Simulation summary

At the the study of adsorption in HSE06+D4 (starting from r2SCAN's structures) level, hexagonal W3Re2C4 (0001) (P63/mmc) shows a HSE06+D4 adsorption energy of hydrogen of -0.71 eV, a HSE06+D4 adsorption energy of chlorine of -2.24 eV and an E_ads(H) − E_ads(Cl) (HSE06+D4) of 1.53 eV.
According to the study of adsorption in HSE06+D4 (starting from r2SCAN's structures), the (10-10) surface of ScHf3N4 (P-3m1) has a HSE06+D4 adsorption energy of hydrogen of -1.11 eV, a HSE06+D4 adsorption energy of nitrogen of -0.69 eV and an E_ads(H) − E_ads(N) (HSE06+D4) of -0.42 eV.
At the the study of adsorption in HSE06+D4 (starting from r2SCAN's structures) level, tetragonal Zr2NiGe2PS (001) (P4/nmm) shows a HSE06+D4 adsorption energy of hydrogen of 0.79 eV, an adsorption energy E_ads of CO calculated using HSE06 with the D4 dispersion correction of -0.60 eV and a HSE06+D4 adsorption energy difference ΔE_H* − ΔE_CO* of 1.39 eV.
According to the study of adsorption in HSE06+D4 (starting from r2SCAN+rVV10's structures), the (100) surface of AlRh2S4 (C2/m) has a HSE06+D4 adsorption energy of hydrogen of -0.99 eV, a HSE06+D4 adsorption energy of sulfur of -0.96 eV and an E_ads(H) − E_ads(S) (HSE06+D4) of -0.03 eV.
According to the study of adsorption in HSE06+D4 (starting from r2SCAN's structures), the (001) surface of Ta3Ru12Ga10Ge (Amm2) has a HSE06+D4 adsorption energy of hydrogen of -0.62 eV.
At the the study of adsorption in HSE06+D4 (starting from r2SCAN's structures) level, trigonal Ni3SiTe5 (0001) (P31m) shows a HSE06+D4 adsorption energy of hydrogen of -0.52 eV, a HSE06+D4 adsorption energy of sulfur of -0.61 eV and an E_ads(H) − E_ads(S) (HSE06+D4) of 0.09 eV.
At the the study of adsorption in HSE06+D4 (starting from r2SCAN's structures) level, trigonal Ti8NiIn3B12 (0001) (P-3) shows a HSE06+D4 adsorption energy of hydrogen of -0.84 eV, an adsorption energy E_ads of CO calculated using HSE06 with the D4 dispersion correction of -1.59 eV and a HSE06+D4 adsorption energy difference ΔE_H* − ΔE_CO* of 0.75 eV.
According to the study of adsorption in HSE06+D4 (starting from r2SCAN's structures), the (001) surface of Zr4PdCuGe4P2S2 (P-4m2) has a HSE06+D4 adsorption energy of hydrogen of 0.91 eV, an adsorption energy E_ads of CO calculated using HSE06 with the D4 dispersion correction of -0.59 eV and a HSE06+D4 adsorption energy difference ΔE_H* − ΔE_CO* of 1.50 eV.
According to the study of adsorption in HSE06+D4 (starting from r2SCAN's structures), trigonal MgZn2O3 (10-10) (P31m) (remark: at this coverage) has a HSE06+D4 adsorption energy of hydrogen of 0.66 eV.
According to the study of adsorption in HSE06+D4 (starting from r2SCAN+rVV10's structures), orthorhombic YBiS3 (100) (Pnma) (slab: large) (remark: at this coverage) has a HSE06+D4 adsorption energy of hydrogen of 1.02 eV.
According to the study of adsorption in HSE06+D4 (starting from r2SCAN's structures), tetragonal MgMo5Zn4Al10 (312) (I4/m) has a HSE06+D4 adsorption energy of hydrogen of -0.91 eV, a HSE06+D4 adsorption energy of nitrogen of -1.91 eV and an E_ads(H) − E_ads(N) (HSE06+D4) of 1.00 eV.
According to the study of adsorption in HSE06+D4 (starting from r2SCAN's structures), the (100) surface of Mn5O8 (C2/m) (slab: large) has a HSE06+D4 adsorption energy of hydrogen of 0.00 eV.
At the the study of adsorption in HSE06+D4 (starting from r2SCAN's structures) level, the (001) surface of Zr2Ge2PS (P4/nmm) shows a HSE06+D4 adsorption energy of hydrogen of 0.79 eV, an adsorption energy E_ads of CO calculated using HSE06 with the D4 dispersion correction of -0.61 eV and a HSE06+D4 adsorption energy difference ΔE_H* − ΔE_CO* of 1.40 eV.
According to the study of adsorption in HSE06+D4 (starting from r2SCAN's structures), the (010) surface of WAlB (Cmcm) has a HSE06+D4 adsorption energy of hydrogen of -0.94 eV, an adsorption energy E_ads of CO calculated using HSE06 with the D4 dispersion correction of -2.54 eV and a HSE06+D4 adsorption energy difference ΔE_H* − ΔE_CO* of 1.59 eV.
At the the study of adsorption in HSE06+D4 (starting from r2SCAN's structures) level, the (001) surface of Ta2Ru8Al7Ge (Amm2) shows a HSE06+D4 adsorption energy of hydrogen of -0.60 eV.
According to the study of adsorption in HSE06+D4 (starting from r2SCAN+rVV10's structures), tetragonal NaAlGeTe4 (100) (I-4) (slab: large) has a HSE06+D4 adsorption energy of hydrogen of 0.36 eV.
At the the study of adsorption in HSE06+D4 (starting from r2SCAN+rVV10's structures) level, ullmannite-type IrSbSe (100) (remark: at this coverage) shows a HSE06+D4 adsorption energy of hydrogen of -0.74 eV.
According to the study of adsorption in HSE06+D4 (starting from r2SCAN's structures), the (001) surface of LuTa2C3 (Immm) has a HSE06+D4 adsorption energy of hydrogen of -0.36 eV.
According to the study of adsorption in HSE06+D4 (starting from r2SCAN's structures), monoclinic Mo9Zn7Al20 (100) (C2/m) has a HSE06+D4 adsorption energy of hydrogen of -0.70 eV, a HSE06+D4 adsorption energy of nitrogen of -1.07 eV and an E_ads(H) − E_ads(N) (HSE06+D4) of 0.37 eV.
According to the study of adsorption in HSE06+D4 (starting from r2SCAN's structures), the (010) surface of NaAgGa2O4 (Pc) (slab: large) (remark: at this coverage) has a HSE06+D4 adsorption energy of hydrogen of -0.27 eV.
At the the study of adsorption in HSE06+D4 (starting from r2SCAN's structures) level, trigonal ScTi5C4N2 (10-14) (P-3m1) shows a HSE06+D4 adsorption energy of hydrogen of -0.60 eV, a HSE06+D4 adsorption energy of chlorine of -1.60 eV and an E_ads(H) − E_ads(Cl) (HSE06+D4) of 1.00 eV.
At the the study of adsorption in HSE06+D4 (starting from r2SCAN's structures) level, hexagonal Nb5N6 (10-12) (P63/mcm) shows a HSE06+D4 adsorption energy of hydrogen of -0.88 eV.
According to the study of adsorption in HSE06+D4 (starting from r2SCAN's structures), B2 TaMo (110) has a HSE06+D4 adsorption energy of hydrogen of -1.16 eV, a HSE06+D4 adsorption energy of nitrogen of -2.25 eV and an E_ads(H) − E_ads(N) (HSE06+D4) of 1.09 eV.
At the the study of adsorption in HSE06+D4 (starting from r2SCAN+rVV10's structures) level, the (011) surface of Ba3VSe5 (Pnma) (slab: large) shows a HSE06+D4 adsorption energy of hydrogen of -0.42 eV.
At the the study of adsorption in HSE06+D4 (starting from r2SCAN's structures) level, the (010) surface of BeZnSi2As4 (Pc) (slab: large) shows a HSE06+D4 adsorption energy of hydrogen of -0.38 eV.
At the the study of adsorption in HSE06+D4 (starting from r2SCAN's structures) level, orthorhombic Zr2AlSi3 (001) (Amm2) (remark: on one of two sides that nearly tie) shows a HSE06+D4 adsorption energy of hydrogen of 0.03 eV.
According to the study of adsorption in HSE06+D4 (starting from r2SCAN+rVV10's structures), orthorhombic ZnMoTeO6 (001) (P21212) has a HSE06+D4 adsorption energy of hydrogen of -0.09 eV.
At the the study of adsorption in HSE06+D4 (starting from r2SCAN's structures) level, the (10-14) surface of Ti3C2N (P-3m1) shows a HSE06+D4 adsorption energy of hydrogen of -0.52 eV, a HSE06+D4 adsorption energy of chlorine of -1.47 eV and an E_ads(H) − E_ads(Cl) (HSE06+D4) of 0.95 eV.
At the the study of adsorption in HSE06+D4 (starting from r2SCAN's structures) level, trigonal Mn13Ge2I24 (0001) (P-3) (slab: large) shows a HSE06+D4 adsorption energy of hydrogen of -0.37 eV.
According to the study of adsorption in HSE06+D4 (starting from r2SCAN's structures), triclinic Y17Fe6SbO36 (010) (P1) (slab: large) has a HSE06+D4 adsorption energy of hydrogen of -0.84 eV.
At the the study of adsorption in HSE06+D4 (starting from r2SCAN's structures) level, orthorhombic ZrPtGe (210) (Pnma) shows a HSE06+D4 adsorption energy of hydrogen of -0.50 eV, an adsorption energy E_ads of OH calculated using HSE06 with the D4 dispersion correction of -1.28 eV and a HSE06+D4 adsorption energy difference ΔE_H* − ΔE_OH* of 0.78 eV.
At the the study of adsorption in HSE06+D4 (starting from r2SCAN's structures) level, tetragonal Tb15P14 (001) (I4/m) shows a HSE06+D4 adsorption energy of hydrogen of -1.16 eV.